bare TiN(100) surface, reaction MoF6 → MoF5* + F* at a full inhibitor layer of bis(dimethylamino)dimethylsilane (bound by SiMe2(NMe2)2 → SiC4H12N* + C2H6N*; 1.1 per nm²), 1.78 nm² of surface per supercell / optB88-vdW//r²SCAN+rVV10 (remark: not checked against measurements; from a constrained structure, not a true saddle; its electronic state is in doubt) / transition-state energy (relative to the separated reactants): -3.96 eV / activation barrier (from the adsorbed state): 0.60 eV / shift of the transition-state energy by the inhibitor (inhibited less uninhibited surface, each at its best site): 0.00 eV
amorphous TiO2 with 4.1 OH per 100 Å² of surface, reaction [C5H5N]H* + Hf(NMe2)4 → [C5H5N]Hf(NMe2)3* + HNMe2 (Hf(NMe2)4 = tetrakis(dimethylamido)hafnium) at a full inhibitor layer of pyridine (bound by pyridine + H* → C5H6N*; 1.4 per nm²), 1.46 nm² of surface per supercell / r²SCAN+rVV10 (remark: not checked against measurements; a lower path may exist; one patch of a glass that a learned potential made; the reference layer relaxed to a lower form; the top may be a constrained point on the way into the layer) / transition-state energy (relative to the separated reactants): -0.53 eV
amorphous SiO2 with 4.1 OH per nm², reaction [C2H3O2]* + TiCl4 → Cl* + [C2H3O2]TiCl3 at a full inhibitor layer of acetic acid (bound by AcOH + OH* → C2H3O2* + H2O; 3.4 per nm²), less one molecule per cell,, 1.45 nm² cell / rev-vdW-DF2//r²SCAN+rVV10 (remark: not checked against measurements; an unconfirmed saddle; one patch of a glass that a learned potential made; the slab has a lower form) / transition-state energy (relative to the separated reactants): 0.72 eV / activation barrier (from the adsorbed state): 1.39 eV
amorphous Al2O3 with 7.2 OH per 100 Å² of surface, reaction O-H* + Mo(PhEt)2 → O-Mo(PhEt)(PhEt·H)* (Mo(PhEt)2 = bis(ethylbenzene)molybdenum) at a full inhibitor layer of acetylacetone (enol) (bound by Hacac + OH* → C5H7O2* + H2O; 3.6 per nm²), 1.11 nm² of surface per supercell / HSE06-D3(BJ)//r²SCAN+rVV10 (remark: not checked against measurements; a higher saddle may lie on the way; one patch of a glass that a learned potential made; the slab has a lower form) / transition-state energy (relative to the separated reactants): 4.29 eV / shift of the transition-state energy by the inhibitor (inhibited less uninhibited surface, each at its best site): 3.93 eV
W (110), bare, reaction Hf(OtBu)4 → C16H35HfO4* + H* (by C-H scission; Hf(OtBu)4 = tetrakis(tert-butoxo)hafnium) at a full inhibitor layer of bis(dimethylamino)dimethylsilane (bound by SiMe2(NMe2)2 → SiC4H12N* + C2H6N*; 1.3 per nm²), less one molecule per cell,, 1.48 nm² of surface per supercell / rev-vdW-DF2//r²SCAN+rVV10 (remark: not checked against measurements) / transition-state energy (relative to the separated reactants): 0.09 eV / shift of the transition-state energy by the inhibitor (inhibited less uninhibited surface, each at its best site): 2.32 eV / reaction energy (from the separated reactants to the adsorbed products): -1.19 eV
Ru (0001), bare, reaction MoO2Cl2 → MoO2Cl* + Cl* at a full inhibitor layer of acetic acid (bound by AcOH → C2H3O2* + ½ H2; 7.6 per nm²), 1.57 nm² of surface per supercell / r²SCAN+rVV10 (remark: not checked against measurements; the inhibitors move aside, over an unknown barrier) / transition-state energy (relative to the separated reactants): 0.66 eV / reaction energy (from the separated reactants to the adsorbed products): 0.11 eV
bare Cu(111), reaction HfCp(NMe2)3 → C11H22HfN3* + H* (by C-H scission; HfCp(NMe2)3 = (cyclopentadienyl)tris(dimethylamido)hafnium) at a full inhibitor layer of HCOOH (bound by HCOOH → CHO2* + ½ H2; 6.7 per nm²), 1.48 nm² cell / r²SCAN+rVV10 (remark: not checked against measurements; an unconfirmed saddle; the inhibitors move aside, over an unknown barrier) / transition-state energy (relative to the separated reactants): -0.26 eV / activation barrier (from the adsorbed state): 0.68 eV / shift of the transition-state energy by the inhibitor (inhibited less uninhibited surface, each at its best site): 0.38 eV
sp²-bonded a-BN, reaction B-N + H2 → B-H + H-N of one molecule with one B-N bond, averaged over 3 representative bonds / rev-vdW-DF2 on r²SCAN+rVV10 geometries (remark: barely checked against measurements; the glass is a bond-switching model; probably about 0.2 eV too low, to judge by coupled cluster on molecules; at some sites the attacked bond doesn't fully break) / transition-state energy (relative to the free gas and the empty glass): 1.92 eV / activation barrier (from the molecule's lowest state beside the bond): 1.58 eV
a-Si3N4 with 4.3 NH2/nm² and 4.3 NH/nm², reaction [C8H17O3P]H* + MoCl5 → [C8H17O3P]MoCl4* + HCl at a full inhibitor layer of octylphosphonic acid (bound by OctPO3H2 + NH2* → PC8H18O3* + NH3; 4.3 per nm²), 1.16 nm² of surface per supercell / rev-vdW-DF2//r²SCAN+rVV10 (remark: not checked against measurements; from a constrained structure, not a true saddle; its edge-sharing tetrahedra may be unusually reactive; one patch of a glass that a learned potential made; the products lie above the transition state; the slab has a lower form) / transition-state energy (relative to the separated reactants): 2.03 eV
amorphous Si40O70 (SiOₓ, x = 1.75), reaction Si-Si + HF → Si-F + H-Si of one molecule with one Si-Si bond, representative site, bond length 2.32 Å, first shell of attacked Si: 3 O + 1 Si, first shell of leaving Si: 3 O + 1 Si at 104°, 114°, 115° to the bond / PBE0-D3(BJ) on r²SCAN+rVV10 geometries (remark: barely checked against measurements; the glass is a bond-switching model; other bonds change too; probably about 0.2 eV too low, to judge by coupled cluster on molecules) / transition-state energy (relative to the free gas and the empty glass): 1.47 eV / activation barrier (from the molecule's lowest state beside the bond): 1.92 eV
amorphous Ta2O5 with 4.7 OH per 100 Å² of surface, reaction Hf(OiPr)4 → Hf(OiPr)3* + OiPr* (Hf(OiPr)4 = tetraisopropoxohafnium), 1.27 nm² of surface per supercell / r²SCAN+rVV10 (remark: this method missed its lab check on barriers; crowded by its periodic images; one patch of a glass that a learned potential made; the saddle may be that of another motion; the slab has a lower form) / transition-state energy (relative to the separated reactants): -1.93 eV
hydrogenated amorphous silicon carbon nitride (SiCN:H) with 39 at.% H (model composition Si36N22C28H54), reaction Si-H + HBr → Si-Br + H2 of one molecule with one Si-H bond, averaged over 3 representative bonds / PBE0-D3(BJ) on r²SCAN+rVV10 geometries (remark: barely checked against measurements; the glass is a bond-switching model; probably about 0.2 eV too low, to judge by coupled cluster on molecules) / transition-state energy (relative to the free gas and the empty glass): 0.88 eV / activation barrier (from the molecule's lowest state beside the bond): 1.39 eV